Calculations on a stack of α-In2Se3 (fourfold side up), α-In2Se3 (fourfold side down) and α-In2Se3 (fourfold side down) (bottom to top) in AcBbA CaAbC BcCaB stacking (sites labeled bottom to top, uppercase for anions and lowercase for cations) with r²SCAN+rVV10 (remark: not checked against measurements; rough, as the gap is nearly or fully closed) yield a CBM weight on layer 2 from the bottom of 51 % and a CBM weight on layer 3 from the bottom of 5 %.